Rb3Sc2Cl9(01-12) (space group R-3c), terminated by half a layer of Cl over Rb | r2SCAN+rVV10 | calculated surface electronic gap: 4.23 eV
vacancy-ordered layered perovskite caesium bismuth bromide(10-11), terminated by half a layer of Br over CsBr | r2SCAN+rVV10 | calculated surface electronic gap: 2.76 eV
lead monoselenide(001) (space group Cmcm), terminated by half a layer of PbSe over PbSe | r2SCAN+rVV10 | calculated surface electronic gap: 1.16 eV
SO3 (space group P21/c), (001) surface, ending in O over O and SO | r2SCAN+rVV10 | calculated surface electronic gap: 6.12 eV
AgZn2GaO4(101) (space group I-42m), terminated by half a layer of Ag over O | r2SCAN meta-GGA | calculated surface electronic gap: 0.48 eV
monoclinic lanthanum orthotantalate(100) (space group P21/c), terminated by O over LaO | r2SCAN meta-GGA | calculated surface electronic gap: 3.98 eV
C12H8FeN10(001) (space group C2/m), terminated by H over N | r2SCAN+rVV10 | calculated surface electronic gap: 1.59 eV
CdAsP(011) (space group I212121), terminated by half a layer of Cd over As | r2SCAN meta-GGA | calculated surface electronic gap: 0.49 eV
Cs2PdH4 (space group P42/mnm), (100) surface, ending in H over Cs2PdH2 | r2SCAN+rVV10 | calculated surface electronic gap: 2.85 eV
scheelite-type silver pertechnetate(213), terminated by O over O, AgO2 and Tc | r2SCAN meta-GGA | calculated surface electronic gap: 1.50 eV
olivine-type Ca2SiSe4(100), terminated by Ca over 2 Se | r2SCAN+rVV10 | calculated surface electronic gap: 2.51 eV
Sm3InS6(010) (space group Pnnm), terminated by half a layer of In over S | r2SCAN meta-GGA (remark: 4f levels left out) | calculated surface electronic gap: 0.79 eV
Y2(SO4)3 (space group R-3c), (10-14) surface, ending in YO2 over O | r2SCAN meta-GGA | calculated surface electronic gap: 5.68 eV
ScVO3 (space group Pnma), (001) surface, ending in O over 2 O and Sc | r2SCAN+U | calculated surface electronic gap: 1.18 eV
AgFe(SO4)2(001) (space group C2/m), terminated by half a layer of Ag over O | r2SCAN+U | calculated surface electronic gap: 1.39 eV
K2IrF6 (space group P-3m1), (0001) surface, ending in K over 3 F | r2SCAN meta-GGA | calculated surface electronic gap: 0.55 eV
C6H7BrN2O3Pb(100) (space group P21/c), terminated by Br over H | r2SCAN+rVV10 | calculated surface electronic gap: 2.20 eV
La-327-2222(100) (space group Cmcm), terminated by O over La | r2SCAN meta-GGA | calculated surface electronic gap: 0.17 eV
BaBe(PO4)F(010) (space group Cc), terminated by O over O | r2SCAN meta-GGA | calculated surface electronic gap: 5.73 eV
C8H12Cu2O8P2(001) (space group P21/c), terminated by H (out of H2P) over H (out of HO), HO, half a layer of C, O (out of HO), HP (out of H2P) and CH | r2SCAN+rVV10 | calculated surface electronic gap: 0.69 eV
Zn2V2O7 (space group P-1), (01-1) surface, ending in O over 2 O | r2SCAN meta-GGA | calculated surface electronic gap: 2.43 eV
BiScTeO6(10-10) (space group P-31c), terminated by Sc (out of ScTe) over 2 O, 2 O, Te (out of ScTe) and 2 O | r2SCAN meta-GGA | calculated surface electronic gap: 2.63 eV
BaAgScTe3 (space group P21/m), (001) surface, ending in Te over Te and Sc | r2SCAN+rVV10 | calculated surface electronic gap: 0.57 eV
Ba3Sc4O9 (space group R-3m), (01-12) surface, ending in half a plane of BaO over O | r2SCAN meta-GGA | calculated surface electronic gap: 3.66 eV
PrSiP3(010) (space group Pna21), terminated by P over Si2P | r2SCAN meta-GGA (remark: 4f levels left out) | calculated surface electronic gap: 0.49 eV
yttrium vanadate(010) (space group Cmcm), terminated by half a layer of Y over 2 O | r2SCAN meta-GGA | calculated surface electronic gap: 3.70 eV
Na2Pd3O4(011) (space group Immm), terminated by half a layer of Pd over O | r2SCAN meta-GGA | calculated surface electronic gap: 0.00 eV
LiErSe2(0001) (space group R-3m), terminated by half a layer of Li over Se | r2SCAN meta-GGA (remark: 4f levels left out) | calculated surface electronic gap: 2.04 eV
MgSe2(001) (space group Pnnm), terminated by MgSe2 over MgSe2 | r2SCAN meta-GGA | calculated surface electronic gap: 1.49 eV
CoSb2S2O4F12(001) (space group P-1), terminated by F over F and O | r2SCAN+U+rVV10 | calculated surface electronic gap: 3.41 eV
LiMnVF6(110) (space group P42nm), terminated by F over 2 F | r2SCAN+U | calculated surface electronic gap: 1.03 eV
MnTi2S6 (space group P-3m1), (0001) surface, ending in S over Ti, S, S and Mn | r2SCAN+rVV10 | calculated surface electronic gap: 0.16 eV